Computed values

| Crystal | Case | Theory | Remark | 0 K formation energy E_f relative to bulk rutile (P42/mnm) and HF(g) [meV per cation] | Energy of the parent bulk crystal relative to bulk rutile (P42/mnm) [meV per cation] |
|---|---|---|---|---|---|
| substrate-free ultrathin film of anatase-type TiO2 (parent space group I41/amd, (101) orientation, 4 cation layers) | 2×1 supercell, 4 HF adsorbed on each surface per 39 Å² cell | one-shot HSE06 on r²SCAN+rVV10 orbitals and geometries | not checked against measurements; these methods wrongly put other TiO2 phases below rutile | -381.3 | -90.5 |